DFT results

manganese gallium silicide (MnGaSi) [No. 99] / DFT (r2SCAN) / mean atomic volume 14.0 Å³ per atom
Lu-Co-Tl compound LuCoTl2 [No. 51] / DFT (r2SCAN) / mean atomic volume 22.3 Å³ per atom
B48Ca7F12K2Li10 [No. 123], without spin polarization / r2SCAN+rVV10 / mean atomic volume 10.0 Å³ per atom
VWCr2 [Pmma] / DFT (r2SCAN) / mean atomic volume 13.9 Å³ per atom
Br2F8Sr [No. 82] / r2SCAN+rVV10 / mean atomic volume 15.2 Å³ per atom
bismuth ruthenium fluoride (BiRuF7) [No. 87] / r2SCAN+rVV10 / mean atomic volume 14.5 Å³ per atom
Ba2IrNO3 [No. 71] / DFT (r2SCAN) / mean atomic volume 15.3 Å³ per atom
cobalt gallium niobium oxide (CoGaNbO6) [No. 33] / r2SCAN+U / mean atomic volume 9.9 Å³ per atom
CrAgGe2 [P4/mmm] / DFT (r2SCAN) / mean atomic volume 16.3 Å³ per atom
La2Si3 [Fmmm] / DFT (r2SCAN) / mean atomic volume 25.4 Å³ per atom
zinc scandium oxide (ZnScO) [No. 143] / DFT (r2SCAN) / mean atomic volume 13.9 Å³ per atom
barium manganese iron fluoride (BaMn3FeF11) [No. 161] / DFT (r2SCAN) / mean atomic volume 14.4 Å³ per atom
calcium silver oxide (CaAg4O3) [No. 2] / DFT (r2SCAN) / mean atomic volume 16.1 Å³ per atom
protactinium rhenium nitride (PaReN3) [No. 62] / DFT (r2SCAN) / mean atomic volume 11.8 Å³ per atom
BNiSb2 [No. 12], without spin polarization / r2SCAN+rVV10 / mean atomic volume 18.1 Å³ per atom
Cu2O5Si [No. 2] / DFT (r2SCAN) / mean atomic volume 12.9 Å³ per atom